First-principles data

Compound & Symmetry & Case & Theory & Remark & Smallest-magnitude principal component of the carbon-13 HFC tensor [MHz] & Principal ¹³C hyperfine coupling constant of intermediate magnitude [MHz] & A(¹³C) principal value (largest in magnitude) [MHz] & Core-polarization correction to the ¹³C Fermi-contact hyperfine coupling [MHz] \\
\hline
cubic C & Fd$\bar{3}$m & Li$_{\mathrm{C}}$, charge 0, spin 3/2, about C3v symmetry, nucleus: C with 4 C at 1.53 to 1.55 Å, 5.3 Å from the atom with the most spin, mean of 3 alike & DFT-HSE06 & - & 6.57 & 6.67 & 11.5 & -1.54 \\
α-Al2O3 & R-3c & C on Al's site next to a vacancy of Al, charge +2, spin 2, about C1 symmetry, nucleus: C with 3 O at 1.28 to 1.29 Å, part of the defect, 6.86 Å from the atom with the most spin & DFT-HSE06 & the ground state is unsure & -0.10 & -0.34 & 0.47 & 0.00 \\
monoclinic ZrO2 & P21/c & C on O's site next to Y on Zr's site, charge +2, spin 1/2, on the O site with 3 Zr at a mean 2.09 Å, about C1 symmetry, nucleus: C with 2 O at 1.37 to 1.40 Å, 2 Zr at 2.31 to 2.54 Å and 1 Y at 2.67 Å, part of the defect and with the most spin & DFT-HSE06 & - & 20.4 & 23.3 & 189 & -61.3 \\
beta-SiC & - & Mn$_{\mathrm{Si}}$, 3C polytype, charge +1, spin 1, about Td symmetry, nucleus: C with 3 Si at 1.91 Å and 1 Mn at 1.92 Å, 1.92 Å from the atom with the most spin, mean of 4 alike & DFT-HSE06 & may be spin-contaminated & -23.9 & -23.9 & -41.4 & 10.8 \\